{"compound": "V4CN3", "space_group": "Cmmm", "system": "on the lattice of Nb4CN3", "method": "PBE", "D(E) averaged from about 0.2 eV below to about 0.2 eV above EF [states/eV per atom]": 0.959, "spin polarization near EF [%]": 38.51}
{"compound": "ZrNbPt2", "space_group": "Amm2, #38", "method": "rSCAN", "D(E) averaged from about 0.2 eV below to about 0.2 eV above EF [states/eV per atom]": 0.542, "mean Fermi velocity ⟨vF⟩ [10⁵ m/s]": 3.964}